Calculated properties

Tl2MoO6 (space group I-42m, tetragonal) / r2SCAN+U / average volume per atom 14.0 Å3/atom
RaAuAs (space group P-6m2, hexagonal) / r2SCAN+rVV10 / average volume per atom 28.6 Å3/atom
Tl2Si4O9 (space group P-3, trigonal) / r2SCAN / average volume per atom 16.8 Å3/atom
Lu5Pt2Sn (space group I4/mcm, tetragonal) / PBE / average volume per atom 24.4 Å3/atom
BaAu2Ge2 (space group I4/mmm, tetragonal) / PBE / average volume per atom 23.5 Å3/atom
PrPt2H2 (space group P6/mmm, hexagonal) / r2SCAN / average volume per atom 13.9 Å3/atom
AgCdSb2O7 (space group R3m, rhombohedral) / r2SCAN / average volume per atom 12.4 Å3/atom
GaZrS2 (space group R-3m, rhombohedral) / r2SCAN+rVV10 / average volume per atom 20.1 Å3/atom